First-principles data

Q: What does GGA-PBEsol give for a (112̄0) surface slab of Cu₄ScP₂ (roughly 8 angstroms thick, using the ordered phase's crystallographic axes, outermost copper atoms replaced by cobalt)?
A: The magnetic moment is 0.3 μB/atom.

Task: estimate the MS1 result for ordered Sr₀.₅Ca₀.₅Bi₃ (P4/mmm).
Answer: DOS within ~0.4 eV of EF 0.512 states/eV per atom

Q: What does SCAN give for Mg9CdAu6 (P-31m) (far pair)?
A: The DOS within ~0.4 eV of EF is 0.314 states/eV per atom.

Task: estimate the HSE result for the (100) NiMnCaP₂ surface (I4̄m2) (7.5 Å slab).
Answer: DOS within ~0.2 eV of EF 0.188 states/eV per atom, spin polarization near EF -12.15 % and largest atomic spin magnetic moment 3.785 Bohr magnetons

Q: What does GGA-PBEsol give for the (010) ZnBeTe₂ surface (Pmc2₁) (14.3 Å slab)?
A: The specific surface energy is 0.4 J m⁻².

Task: estimate the GGA-PBEsol result for the (110) FeF₂ surface (C2/m) (6.5 Å slab) (remark: not the ground state).
Answer: electron affinity χ 4.4 eV

Q: What does GGA-PBEsol give for Ge substituting for Al in V3Al (Pm-3n) (12.5% Ge)?
A: The DOS within ~0.4 eV of EF is 1.456 states/eV per atom.

Task: estimate the GGA-PBEsol result for the (110) surface of Sc3Co2Zn (P4/mmm) (8.7 Å film).
Answer: theoretical bandgap energy 0.0 eV

Q: What does HSE give for neutral Sb_Ga (site 5 of 5) in Ga₅InP₃Sb₃ (P1) (24-atom supercell, referenced to the pure elements) (remark: doubtful: it includes the strain energy of another functional's geometry)?
A: The E_f is 2.3 eV.

Q: What does r2SCAN+D3(BJ) give for neutral As_S in As₂SSe₂ (R3̄m) (cell size N_atoms = 35)?
A: The mean radial shift ⟨Δr⟩ of the defect's first neighbours (negative if inward) is -0.045 Å and the maximum displacement of a host atom from its unrelaxed position is 0.319 Å.

Q: What does r²SCAN give for SrO₃ (Aea2)?
A: The bulk elastic modulus is 66 GPa.

Task: estimate the r²SCAN result for the (110) Pd₃CoFe₂ surface (P4/mmm) (11.2 Å slab).
Answer: ⟨dNN⟩ 2.604 Å, slab thickness between the outermost nuclei 9.624 Å and shortest nearest-neighbor distance 2.559 Å